According to r²SCAN+rVV10, triclinic GaSe2 [P1] (at 300 kelvin) has a median heat-carrier speed in the most thermally conductive direction of 1.6 km s⁻¹ and a median τph (heat carriers, highest-κ direction) of 15 ps. At the r2SCAN level, Rb4CuSi2O7 [P-1] (at 300 K) shows a median heat-carrier speed in the most thermally conductive direction of 2.0 km s⁻¹ and a median τph (heat carriers, highest-κ direction) of 1.2 ps. At the r²SCAN+rVV10 level, monoclinic Sn3Se2S2 [C2/m] (at 300 kelvin) shows a median heat-carrier speed in the most thermally conductive direction of 1.4 km s⁻¹ and a median τph (heat carriers, highest-κ direction) of 9.3 ps. According to r2SCAN, YWN3 [Ama2] (at 300 K) has a median phonon group velocity (heat-carrying modes, minimum-κ direction) of 2.0 km s⁻¹ and a median lifetime of the phonons responsible for heat conduction along the hardest heat-flow direction of 12 ps. According to r2SCAN, rhombohedral NaErSe2 [R-3m] (at 300 kelvin) has a median phonon group velocity (heat-carrying modes, minimum-κ direction) of 1.1 km s⁻¹ and a median lifetime of the phonons responsible for heat conduction along the hardest heat-flow direction of 11 ps. At the r2SCAN level, trigonal MgPdTeO6 [P-31c] (at 300 kelvin) shows a median phonon group velocity (heat-carrying modes, minimum-κ direction) of 2.1 km s⁻¹ and a median lifetime of the phonons responsible for heat conduction along the hardest heat-flow direction of 14 ps. According to r2SCAN, monoclinic AgGeTeO6 [C2/c] (at 300 kelvin) has a median phonon group velocity (heat-carrying modes, minimum-κ direction) of 1.7 km s⁻¹ and a median lifetime of the phonons responsible for heat conduction along the hardest heat-flow direction of 24 ps. At the r²SCAN+U level, brownmillerite-type Sr2MnAlO5 (at 300 kelvin) shows a median heat-carrier speed in the most thermally conductive direction of 2.5 km s⁻¹ and a median τph (heat carriers, highest-κ direction) of 2.8 ps.